Simulation summary

Task: estimate the r2SCAN+rVV10 result for P21/c Hf0.5Zr0.5O2 with 3.12% of the cations replaced by Sr and 6.25% by Ta (zero stress, one Zr15Hf14Ta2SrO64 special quasirandom structure (SQS)).
Answer: effective coordination number of Ta 6.7, mean bond length of Ta 2.047 Å, effective coordination number of Hf 6.7, mean bond length of Hf 2.128 Å, effective coordination number of Zr 6.7 and mean bond length of Zr 2.140 Å